Simulation summary

Calculations on GaIn₄Mg₄ [I4/mmm] with r2SCAN meta-GGA yield a maximum ρλ over the transport axes of 11.6 ×10⁻¹⁶ Ω m².

Calculations on Mg₂ScLa₅ [I4/mmm] with r2SCAN meta-GGA yield a maximum ρλ over the transport axes of 24.7 ×10⁻¹⁶ Ω m².

Calculations on InCaSrN [Cmcm] with r2SCAN meta-GGA yield a maximum ρλ over the transport axes of 438 ×10⁻¹⁶ Ω m².

With r2SCAN meta-GGA, we obtain for Sc2CuSe [Cmcm] a maximum ρλ over the transport axes of 51.0 ×10⁻¹⁶ Ω m².

Calculations on AlZrSc₄ [Cmmm] with r2SCAN meta-GGA yield a maximum ρλ over the transport axes of 26.8 ×10⁻¹⁶ Ω m².

With r2SCAN meta-GGA, we obtain for Ti₂Zr₂Y [P4/mbm] a maximum ρλ over the transport axes of 42.8 ×10⁻¹⁶ Ω m².

Calculations on Al₃ZnHf₂ [R3̄m] with r2SCAN meta-GGA yield a maximum ρλ over the transport axes of 24.0 ×10⁻¹⁶ Ω m².

With r2SCAN+rVV10, we obtain for Bi₃Sn₂In₇ [P2/m] a maximum ρλ over the transport axes of 16.3 ×10⁻¹⁶ Ω m².

Calculations on Al₃MgLa₅ [P6₃/mcm] with r2SCAN meta-GGA yield a maximum ρλ over the transport axes of 29.0 ×10⁻¹⁶ Ω m².

Calculations on Al₄Zn₂Ba₃ [C2/m] with r2SCAN meta-GGA yield a maximum ρλ over the transport axes of 58.8 ×10⁻¹⁶ Ω m².

Calculations on Au₂La₂Si₃ [Cmcm] with r2SCAN meta-GGA yield a maximum ρλ over the transport axes of 75.4 ×10⁻¹⁶ Ω m².

With r2SCAN meta-GGA, we obtain for Nb₃TaHf [Cmcm] a maximum ρλ over the transport axes of 10.1 ×10⁻¹⁶ Ω m².